DFT results

formula, case, functional, remark, ligand uptake energy (negative = exothermic) [eV]
amorphous-phase HfF₄, "reaction HfI* + F* + SiI4(g) → HfI2* + SiFI3(g) at a top Hf atom (originally bonded to 6 F), 1.39 nm² surface cell", HSE06-D3(BJ)//r2SCAN+rVV10, not checked against measurements; one site of one small amorphous model, -0.13
SnF₄(001), "reaction Sn* + F* + SiCl4(g) → SnCl* + SiFCl3(g) at a top Sn atom (originally bonded to 6 F), 1.65 nm² surface cell", HSE06-D3(BJ)//r2SCAN+rVV10, not checked against measurements, -0.86
"fluorinated bixbyite Y2O3(111), with 3.1 F per nm²", "reaction Y* + F* + CH4(g) → Y(CH3)* + HF(g) at a top Y atom (originally bonded to 3 O and 3 F), 1.94 nm² cell", rev-vdW-DF2//r2SCAN+rVV10, not checked against measurements, 2.98
(111)-oriented bixbyite Sc₂O₃ with a clean surface, "reaction Sc(HCOO)2* + HCOOH(g) → Sc(HCOO)3* + H* (on O) at a top Sc atom (originally bonded to 5 O), 1.67 nm² surface cell", rev-vdW-DF2//r2SCAN+rVV10, not checked against measurements; a state may be metastable; the last uptake includes an O atom's return to its site, -1.56